* CaRh3O4 (Pm-3n), F substituting for O, 1 in 16: r2SCAN meta-GGA a 5.699 Å, average of the 3 shortest interatomic distances from the doping site 2.112 Å, relative variation of the volume per atom 0.916 %
* PtIn2 (Fm-3m), Mo substituting for Pt, 1 in 8: r2SCAN meta-GGA a 6.419 Å, average of the 8 shortest interatomic distances from the doping site 2.776 Å, relative variation of the volume per atom 0.738 %
* Pd3Bi2MnO8 (P-1), Cd substituting for Bi, 1 in 4: r2SCAN meta-GGA a 5.498 Å, b-axis length 5.911 Å, unit cell dimension c 6.483 Å, average of the 7 shortest interatomic distances from the doping site 2.455 Å, relative variation of the volume per atom -2.583 %
* In2Ni8P (P4/mmm), Se substitutional on P, 1 in 4: r2SCAN meta-GGA a 3.679 Å, unit cell dimension c 10.10 Å, average of the 8 shortest interatomic distances from the doping site 2.308 Å, relative variation of the volume per atom 1.002 %